Simulation summary

Crystal	Space group	Functional	Result
C10H28Cl4N4O4	P-1	r²SCAN+rVV10	⟨q_Bader⟩(C) 0.28 e; ⟨q_Bader⟩(H) 0.20 e; ⟨q_Bader⟩(O) -0.71 e; ⟨q_Bader⟩(N) -0.65 e; ⟨q_Bader⟩(Cl) -0.75 e
V4AuC2S	P-6m2	DFT (r2SCAN)	⟨q_Bader⟩(V) 1.41 e; ⟨q_Bader⟩(Au) -0.88 e; ⟨q_Bader⟩(C) -1.80 e; ⟨q_Bader⟩(S) -1.15 e
C10H8N6	P21	r²SCAN+rVV10	⟨q_Bader⟩(C) 0.31 e; ⟨q_Bader⟩(H) 0.17 e; ⟨q_Bader⟩(N) -0.75 e
In2S3	C2/m	DFT (r2SCAN)	⟨q_Bader⟩(In) 1.43 e; ⟨q_Bader⟩(S) -0.95 e
ZrNbPd14	P4/mmm	DFT (r2SCAN)	⟨q_Bader⟩(Zr) 1.83 e; ⟨q_Bader⟩(Nb) 1.57 e; ⟨q_Bader⟩(Pd) -0.24 e
Ra2Am(BO3)2	C2/m	DFT (r2SCAN)	⟨q_Bader⟩(Ra) 1.62 e; ⟨q_Bader⟩(Am) 1.63 e; ⟨q_Bader⟩(B) 2.38 e; ⟨q_Bader⟩(O) -1.60 e
ScBC	Immm	DFT (r2SCAN)	⟨q_Bader⟩(Sc) 1.36 e; ⟨q_Bader⟩(B) 0.36 e; ⟨q_Bader⟩(C) -1.71 e
BNH3F3	Pbca	r²SCAN+rVV10	⟨q_Bader⟩(B) 2.47 e; ⟨q_Bader⟩(N) -1.36 e; ⟨q_Bader⟩(H) 0.49 e; ⟨q_Bader⟩(F) -0.86 e
C7H18Br2N4OPdS	P-1	r²SCAN+rVV10	⟨q_Bader⟩(Br) -0.58 e
FrIF4	I4/mcm	DFT (r2SCAN)	⟨q_Bader⟩(Fr) 0.97 e; ⟨q_Bader⟩(I) 1.90 e; ⟨q_Bader⟩(F) -0.72 e
Mg14NiZn	P-6m2	DFT (r2SCAN)	⟨q_Bader⟩(Mg) 0.62 e; ⟨q_Bader⟩(Ni) -3.97 e; ⟨q_Bader⟩(Zn) -2.70 e
MgZnTeSe	R3m	r²SCAN+rVV10	⟨q_Bader⟩(Mg) 1.64 e; ⟨q_Bader⟩(Zn) 0.65 e; ⟨q_Bader⟩(Te) -0.85 e; ⟨q_Bader⟩(Se) -1.44 e
CaP2O6	P21/c	DFT (r2SCAN)	⟨q_Bader⟩(Ca) 1.70 e; ⟨q_Bader⟩(P) 3.89 e; ⟨q_Bader⟩(O) -1.58 e
VCoAl	Cmcm	DFT (r2SCAN)	⟨q_Bader⟩(V) 0.39 e; ⟨q_Bader⟩(Co) -1.98 e; ⟨q_Bader⟩(Al) 1.58 e
PdPt2Ag	P4/mmm	DFT (r2SCAN)	⟨q_Bader⟩(Pd) 0.10 e; ⟨q_Bader⟩(Pt) -0.20 e; ⟨q_Bader⟩(Ag) 0.29 e
Sc2W3Si4	P21/c	DFT (r2SCAN)	⟨q_Bader⟩(Sc) 1.52 e; ⟨q_Bader⟩(W) 0.08 e; ⟨q_Bader⟩(Si) -0.82 e
CaCuGe2O6	C2/c	DFT (r2SCAN)	⟨q_Bader⟩(Ca) 1.64 e; ⟨q_Bader⟩(Cu) 1.29 e; ⟨q_Bader⟩(Ge) 2.44 e; ⟨q_Bader⟩(O) -1.30 e
WCr4Ga	F-43m	DFT (r2SCAN)	⟨q_Bader⟩(W) -0.23 e; ⟨q_Bader⟩(Cr) 0.06 e; ⟨q_Bader⟩(Ga) 0.01 e
calcium manganese diphosphate (CaMnP2O7)	P-1	r²SCAN+U	⟨q_Bader⟩(Ca) 1.68 e; ⟨q_Bader⟩(Mn) 1.62 e; ⟨q_Bader⟩(P) 3.88 e; ⟨q_Bader⟩(O) -1.58 e
magnesium orthotellurate (Mg3TeO6)	P21/c	DFT (r2SCAN)	⟨q_Bader⟩(Mg) 1.77 e; ⟨q_Bader⟩(Te) 3.46 e; ⟨q_Bader⟩(O) -1.46 e
MgMn3Fe3P4	P-6m2	DFT (r2SCAN)	⟨q_Bader⟩(Mg) 1.67 e; ⟨q_Bader⟩(Mn) 0.75 e; ⟨q_Bader⟩(Fe) 0.15 e; ⟨q_Bader⟩(P) -1.10 e
Cs2TlCd2F7	I4/mmm	DFT (r2SCAN)	⟨q_Bader⟩(Cs) 0.91 e; ⟨q_Bader⟩(Tl) 0.89 e; ⟨q_Bader⟩(Cd) 1.48 e; ⟨q_Bader⟩(F) -0.81 e
SrLa2Rh2	C2/m	DFT (r2SCAN)	⟨q_Bader⟩(Sr) 1.17 e; ⟨q_Bader⟩(La) 1.18 e; ⟨q_Bader⟩(Rh) -1.76 e
CsNa2Bi	Pmmn	r²SCAN+rVV10	⟨q_Bader⟩(Cs) 0.63 e; ⟨q_Bader⟩(Na) 0.75 e; ⟨q_Bader⟩(Bi) -2.13 e
C12H10CrO3S	P21	r²SCAN+rVV10	⟨q_Bader⟩(Cr) 1.18 e; ⟨q_Bader⟩(H) 0.07 e; ⟨q_Bader⟩(C) 0.15 e; ⟨q_Bader⟩(O) -1.24 e; ⟨q_Bader⟩(S) -0.02 e
ordered Ge0.3125Si0.6875	P1	DFT (r2SCAN)	⟨q_Bader⟩(Ge) -0.26 e; ⟨q_Bader⟩(Si) 0.12 e
Hf5Mn4Pt	P4/mmm	DFT (r2SCAN)	⟨q_Bader⟩(Hf) 1.17 e; ⟨q_Bader⟩(Mn) -1.03 e; ⟨q_Bader⟩(Pt) -1.75 e
V3Mo3Si2	Pmm2	DFT (r2SCAN)	⟨q_Bader⟩(V) 0.73 e; ⟨q_Bader⟩(Mo) -0.09 e; ⟨q_Bader⟩(Si) -0.95 e
Ba2SnTeSe5	Cmc21	r²SCAN+rVV10	⟨q_Bader⟩(Ba) 1.48 e; ⟨q_Bader⟩(Sn) 1.07 e; ⟨q_Bader⟩(Te) 0.51 e; ⟨q_Bader⟩(Se) -0.91 e
Ba4Ge2O	P21/m	DFT (r2SCAN)	⟨q_Bader⟩(Ba) 1.18 e; ⟨q_Bader⟩(Ge) -1.64 e; ⟨q_Bader⟩(O) -1.45 e
K8I4BrCl3	R-3m	r²SCAN+rVV10	⟨q_Bader⟩(K) 0.84 e; ⟨q_Bader⟩(I) -0.81 e; ⟨q_Bader⟩(Br) -0.84 e; ⟨q_Bader⟩(Cl) -0.86 e
Ag2PTeSe4	P1	r²SCAN+rVV10	⟨q_Bader⟩(Ag) 0.34 e; ⟨q_Bader⟩(P) 0.41 e; ⟨q_Bader⟩(Te) 0.55 e; ⟨q_Bader⟩(Se) -0.41 e